Simulation summary

When InGeSbTe₃ in P3m1 (lattice parameters set to InGeGaTe₃ values) is calculated with r2SCAN meta-GGA, the electron-phonon resistivity at 300 K is 48.6 uOhm cm.
We ran r2SCAN meta-GGA on ZrNiCu₄ intermetallic in F-43m and found that its electron-phonon resistivity at 300 K is 25.0 uOhm cm.
We ran r2SCAN meta-GGA on CaLaCuGa intermetallic in F-43m and found that its electron-phonon resistivity at 300 K is 46.4 uOhm cm.
When LaAu₂Zn₃ intermetallic in P6/mmm (lattice parameters set to LaRh₂Zn₃ values) is calculated with r2SCAN meta-GGA, the electron-phonon resistivity at 300 K is 26.2 uOhm cm.
We ran GGA-PBEsol on Au₃AgCu₂ intermetallic in P4/mmm (lattice parameters set to Pd₃AgCu₂ values) and found that its electron-phonon resistivity at 300 K is 2.1 uOhm cm.
We ran GGA-PBEsol on CaMg₆Y intermetallic in P-6m2 and found that its electron-phonon resistivity at 300 K is 25.0 uOhm cm.
We ran r2SCAN meta-GGA on PtGe₂ (platinum germanide) in Pnnm (lattice parameters set to PtSi₂ values) and found that its electron-phonon resistivity at 300 K is 24.7 uOhm cm. Experimentally, unstrained PtGe2 (Pnnm) has a resistivity of 28.2 μΩ cm.
We ran GGA-PBEsol on HfPt₂Ni intermetallic in P4/mmm and found that its electron-phonon resistivity at 300 K is 10.0 uOhm cm.
We ran r2SCAN meta-GGA on Ta₃Ir₂In₃ intermetallic in P-62m and found that its electron-phonon resistivity at 300 K is 79.1 uOhm cm.
We ran GGA-PBEsol on CaCdCu₄ intermetallic in F-43m and found that its electron-phonon resistivity at 300 K is 12.7 uOhm cm.
We ran GGA-PBEsol on TaNb₃Mo₄ intermetallic in Pmm2 and found that its electron-phonon resistivity at 300 K is 60.9 uOhm cm.
When Zr2Ta2Au in I4/mmm is calculated with r2SCAN meta-GGA, the electron-phonon resistivity at 300 K is 39.6 uOhm cm.
We ran GGA-PBEsol on Pd₂AgB (palladium silver boride) in R3m and found that its electron-phonon resistivity at 300 K is 7.9 uOhm cm.
When Sc₂MgZn intermetallic in P4/mmm (lattice parameters set to Sc₂AgZn values) is calculated with GGA-PBEsol, the electron-phonon resistivity at 300 K is 44.5 uOhm cm.
We ran GGA-PBEsol on TiIrAl₅ intermetallic in P4/mmm and found that its electron-phonon resistivity at 300 K is 20.9 uOhm cm.
When Y₂Sc₆N (yttrium scandium nitride) in Fm-3m is calculated with GGA-PBEsol, the electron-phonon resistivity at 300 K is 97.0 uOhm cm.